First-principles data

Within LAK on r²SCAN geometries, an O atom (bonded to 4 In; 3.30 Å from the defect) at interstitial H (charge -1; as H on metal; nearest metals In at 1.9 Å, In at 1.9 Å, In at 2.6 Å, In at 2.6 Å and In at 3.8 Å) in amorphous In$_{2}$O$_{3}$ (a-In$_{2}$O$_{3}$) (remark: such values missed their lab check; a learned potential made the glass; usually not the lowest form at this charge) is found to have a ¹⁷O C_Q of 1.05 MHz.
Within r²SCAN+rVV10, the reaction Si-CH3 + NH3 → Si-NH2 + CH4 of one molecule with one Si-CH3 bond in OSG (SiCOH) with one methyl group per Si atom (modeled as Si$_{22}$C$_{22}$O$_{33}$H$_{66}$) (cleavage product of one typical scissile bond (1.85 Å), from attack at Si bearing 3 O and 1 C, leaving-group C attached to 3 H and 1 Si at 110°, 111° and 112° to the original bond) (remark: the glass is a bond-switching model) is found to have a Si···N separation of the attacked centre and the guest molecule's N of 1.70 Å.
A surface Ru atom (bonded to H, 6 Al and 4 Ru; 0.1 Å above the adsorbate-free surface's top heavy atom) beside reacted MeSH (split into CH3S (on Ru) and H (on Ru)) on bare, unpassivated (110) RuAl (surface coverage 1.00 nm⁻²) was studied in PBEsol ΔSCF on r²SCAN+rVV10 geometries (remark: its lab check passed, but had no case like this; its calibration, in a metal, may not carry over; other products may be lower), where its Ru 3d5/2 core-level binding energy relative to E$_{F}$ (calibrated against one experimental peak) equals 278.63 eV.
Within PBEsol ΔSCF on r²SCAN+rVV10 geometries, a C atom (in CH3; bonded to 3 H, and to Al of the surface; one of 2 alike) of reacted InMe3 (split into CH3In (on O) and 2 × CH3 (on Al)) on bare α-Al2O3(0001) (coverage 0.73 per nm²) (remark: not checked against measurements; other products may be lower) is found to have a C 1s core-level shift relative to C bonded to 3 H and In in gas-phase InMe3 of -1.07 eV.
the reaction Cu(hfac)* → Cu* + hfac* on Al-terminated θ-CuAl2(001) (hfac: hexafluoroacetylacetonate) was studied in optB88-vdW//rev-vdW-DF2 (remark: the same calculation in rev-vdW-DF2 missed its lab check; the surface itself rearranges; an earlier saddle may be higher), where its forward barrier E$_{a}$,fwd, referenced to the adsorbed reactant equals 0.19 eV.
A Ge atom (in GeH2; bonded to 2 H, and to 2 Ir of the surface) of reacted GeH4 (split into GeH2 (on Ir) and 2 × H (on Ir)) on (2×2)-O_fcc/Ir(111) at θ_O = 0.25 (surface coverage 0.98 nm⁻²) was studied in PBEsol ΔSCF on r²SCAN+rVV10 geometries (remark: not checked against measurements; a 3p hole stands in for the 3d one; other products may be lower), where its Ge 3d5/2 BE shift from Ge with 4 bonded H neighbors in GeH$_{4}$ vapor (WF of the adsorbate-free surface added) equals -1.99 eV.
The reaction YCl* + 2 F* → Y vacancy + YF2Cl(g) at a top Y atom (originally bonded to 3 O and 3 F) on fluorinated bixbyite Y2O3(111), with 3.1 F per nm² (1.94 nm² cell) was studied in HSE06-D3(BJ)//r²SCAN+rVV10 (remark: not checked against measurements), where its desorption energy of the etching product equals 8.66 eV.
A Ga atom (bonded to 4 O; 3.51 Å from the defect) at interstitial H (charge -1; as H on metal; nearest metals Zn at 1.6 Å, Zn at 1.7 Å, Ga at 2.5 Å, Ga at 2.8 Å and In at 3.5 Å) in amorphous InGaZnO$_{4}$ (a-InGaZnO$_{4}$) was studied in LAK on r²SCAN geometries (remark: such values missed their lab check; a learned potential made the glass; usually not the lowest form at this charge; includes a lasting rearrangement of the glass), where its ⁷¹Ga NMR quadrupolar coupling parameter C_Q equals 17.9 MHz.
Within rev-vdW-DF2, atomic Cl adsorbed on Si-terminated tetragonal MoSi2(112) precovered with 12.1 O per nm² (1.24 nm² cell) (remark: the surface itself rearranges; the layer has a lower arrangement that the search missed; may include a further rebuilding of the surface) is found to have a net QTAIM charge on the adsorbate of -0.73 e, an adsorption-induced work function change of 0.20 eV and a highest harmonic vibrational frequency of the adsorbate of 335 cm⁻¹.
Within optB88-vdW//rev-vdW-DF2, an adlayer of CH3C on Si-terminated NbSi2(10-12) (1.53 nm² cell) (remark: not checked against measurements) is found to have an adsorbate formation energy averaged over the layer, 0.7 nm⁻², with chemical potentials set by CH$_{4}$(g) and H$_{2}$(g) of 1.31 eV, an adsorbate formation energy averaged over the layer, 2.6 nm⁻², with chemical potentials set by CH$_{4}$(g) and H$_{2}$(g) of 1.39 eV, an adsorbate formation energy averaged over the layer, 3.9 nm⁻², with chemical potentials set by CH$_{4}$(g) and H$_{2}$(g) of 1.51 eV and an adsorbate formation energy averaged over the layer, 4.6 nm⁻², with chemical potentials set by CH$_{4}$(g) and H$_{2}$(g) of 1.63 eV.
the gas-phase reaction SiHBr3 → SiBr3 + H was studied in CCSD(T)//PBE0-D3(BJ) (remark: not checked against measurements), where its 298 K enthalpy of reaction equals 372.8 kJ mol⁻¹.
Within PBE0-D3(BJ)//ωB97X-D3(BJ), gas-phase abstraction from MoBr$_{4}$ by SiH$_{3}$ to form MoBr$_{3}$ and SiH$_{3}$Br (remark: the same calculation in ωB97M-V missed its lab check on activation energies) is found to have a ΔH‡(298 K) from separated reactants on the quartet surface of -58.5 kJ mol⁻¹.
Within B2GP-PLYP-D3(BJ)//ωB97X-D3(BJ), the gas-phase dissociative ionization e⁻ + GeMe → Ge + CH3⁺ + 2 e⁻ (remark: not checked against measurements; an atom's spin-orbit lowering may be too small) is found to have a reaction threshold energy from thermochemistry at 0 K of 12.34 eV.
Mo(OH)Cl$_{4}$* → MoOCl$_{4}$* + H* on Mo(110) was studied in harmonic transition-state theory on r²SCAN+rVV10//rev-vdW-DF2 (remark: the same calculation in rev-vdW-DF2 missed its lab check on barriers; further bonds break past the saddle), where its log10 of the rate constant of the forward reaction in s⁻¹ at 200 °C equals 5.3, its log10 of the rate constant of the forward reaction in s⁻¹ at 300 °C equals 6.8, its log10 of the rate constant of the forward reaction in s⁻¹ at 400 °C equals 7.8 and its lg(k$_{rev}$/s⁻¹) at 300 °C, site-normalised, unit coverages equals -4.2.
Within DFT-HSE06, near-interfacial V_O defect containing 2 added F atoms, a-HfO$_{2}$ on a-InGa$_{3}$Zn$_{2}$O$_{8}$ (0.7 angstroms inside the InGa$_{3}$Zn$_{2}$O$_{8}$ (amorphous) from interface 1) (remark: one site in one model; a nearby site is lower; a lower state of another sort isn't counted; a lower structure may be missing; not checked against measurements) is found to have a reaction energy for defect passivation using F$_{2}$ molecules as source or sink of atoms, Fermi level at the middle of the amorphous InGa$_{3}$Zn$_{2}$O$_{8}$ band gap (exothermic negative) of -4.16 eV and a passivation reaction energy using 2 HF as the source and giving off H$_{2}$ (negative for exothermic), with E$_{F}$ at mid-gap of amorphous InGa$_{3}$Zn$_{2}$O$_{8}$ of 1.65 eV.
The reaction GeH4(g) + H* → GeH3* + H2(g) (exchange with a surface group; the molecule's Ge atom gives one of its own H atoms to the leaving group, and takes the surface's) at a surface Si atom at a step's edge on H-terminated Si(001)-(2×1) stepped surface whose SB step edges are not rebonded (surface cell area 4.73 nm²) was studied in HSE06-D3(BJ)//r²SCAN+rVV10 (remark: not checked against measurements), where its pre-reaction adsorption energy, negative when bound equals -0.30 eV, its reaction energy with both reactants and products at infinite separation equals -0.27 eV, its E(adsorbed products) − E(separated reactants), before desorption equals -0.32 eV and its desorption energy E$_{des}$ (gaseous product) equals 0.05 eV.
surface decomposition of CH$_{3}$C(CH$_{3}$)N* to CH$_{3}$C(CH$_{2}$)N* + H* on the Si termination of TaSi$_{2}$(10$\bar{1}$2) was studied in harmonic transition-state theory on optB88-vdW//rev-vdW-DF2 (remark: the same calculation in rev-vdW-DF2 missed its lab check on barriers; the surface itself rearranges), where its lg(k$_{rev}$/s⁻¹) at 300 °C, site-normalised, unit coverages equals 3.8.
the reaction cyclo[CH2CHCHCHCHCH]* → C6H6* + H* on Si-terminated tetragonal WSi2(112) was studied in optB88-vdW//rev-vdW-DF2 (remark: the same calculation in rev-vdW-DF2 missed its lab check), where its forward barrier E$_{a}$,fwd, referenced to the adsorbed reactant equals 0.83 eV.
the gas-phase dissociative ionization e⁻ + MoO2Cl(OEt) → MoOCl(OEt)⁺ + O + 2 e⁻ was studied in PBE0-D3(BJ)//ωB97X-D3(BJ) (remark: not checked against measurements), where its reaction threshold energy from thermochemistry at 0 K equals 14.18 eV.
Within HSE06 on r²SCAN geometries, an In atom (bonded to 6 O at 2.10 to 2.33 Å) in amorphous In-Ga-Zn oxide (In:Ga:Zn = 2:2:1) (defect-free, quenched sample 3) (remark: such values missed their lab check, which had only other elements; a learned potential made the glass) is found to have a ¹¹⁵In nuclear quadrupole coupling constant (C_Q) of -158 MHz.
a slab model of the orthorhombic Pca21 HfO$_{2}$ (001) surface (free-standing, 6 cation layers) (polar c axis, 1×2 supercell, 2 OH⁻ adsorbed on the positive surface and as many H⁺ on the negative surface per 52 Å² cell) was studied in one-shot HSE06 on r²SCAN+rVV10 orbitals and geometries (remark: not checked against measurements), where its γ$_{surf}$ (mean of both faces, relative to the crystal and free H2O at 0 K) equals 1.19 J/m2, its E − E$_{ref}$ (ref.: bulk monoclinic P21/c with isolated H$_{2}$O at 0 K) equals 395.5 meV per cation and its E$_{rel}$ of the parent crystal (reference: bulk monoclinic P21/c) equals 71.9 meV per cation.
Within LAK on r²SCAN geometries, 0.781 at.% Bi-substituted Si (Fd-3m, impurity density 3.9×10²⁰ cm⁻³) (regularly spaced neutral dopants, constrained to the pristine r2SCAN cell, no SO coupling) (remark: the same calculation in HSE06 missed its lab check) is found to have a calculated doping-induced change in the separation of the host-like conduction and valence band edges of -0.040 eV.
Within optB88-vdW//rev-vdW-DF2, the reaction Co(CH2CCH2)(CO)3* → Co(CH2CCH2)(CO)2* + CO* on Co(0001) (remark: the same calculation in rev-vdW-DF2 missed its lab check) is found to have a forward barrier E$_{a}$,fwd, referenced to the adsorbed reactant of 0.14 eV.
A Zn atom (bonded to 4 O; to 5 O without the defect; 2.35 Å from the defect) at an O vacancy holding one H (charge +1; as H on metal; the missing O was bonded to 1 In, 1 Ga and 1 Zn; nearest metals Ga at 1.9 Å, Zn at 2.3 Å, In at 2.6 Å, Zn at 3.0 Å and In at 3.5 Å) in amorphous 4:2:3 indium-gallium-zinc oxide was studied in DFT-r2SCAN (remark: not checked against measurements; a learned potential made the glass; without the cell's charged background, about 0.2 eV higher per unit of positive charge; with the core hole its sign may differ), where its Zn 1s BE shift (initial state only) vs. mean Zn BE of the defect-free film equals -0.27 eV and its Zn 1s binding energy shift without final-state effects, relative to the same atom in the absence of the defect equals 0.47 eV.